Calculated properties

Q: What does SevenNet-0 (machine-learned potential) give for tantalum(IV) oxide (space group I4_1/amd)?
A: The relative energy (rutile phase = 0) is 4.70 meV per atom.

Task: estimate the DFT-r2SCAN result for calcium dihydride (space group Fm-3m) (relaxed from Pa-3).
Answer: relative energy (rutile phase = 0) -97.50 meV per atom

Q: What does MACE-MPA-0 (machine-learned potential) give for fluorite-type dibismuth tetroxide?
A: The relative energy (rutile phase = 0) is 81.72 meV per atom.